{"formula": "KPbTbBr6", "sg": "P-31c", "xc": "HSE06", "remark": "4f levels left out", "theoretical band gap including spin-orbit coupling [eV]": 4.16, "theoretical smallest direct gap including spin–orbit coupling (SOC) [eV]": 4.23}
{"formula": "tetragonal CaIr2Zn9", "sg": "#141", "xc": "r2SCAN", "electric field gradient (EFG) Vzz at iridium nuclei [×10²¹ V/m²]": 13.8, "EFG asymmetry parameter η at the Ir site": 0.79}